Calculated properties

At the HSE06+rVV10 on r²SCAN+rVV10 geometries level, isolated Fe atom on defective free-standing ML GaSe (one V_Se, upper face) (remark: not checked against measurements; leaving the opening costs more) shows a through-plane migration barrier across the sheet from the deepest site of 2.40 eV.
According to HSE06+rVV10 on r²SCAN+rVV10 geometries, one Mo atom on a free-standing 1H-MoS2 sheet with an O impurity on one S site of the upper surface (remark: not checked against measurements; assumes that the spin changes freely) has a through-plane migration barrier across the sheet from the deepest site of 2.99 eV.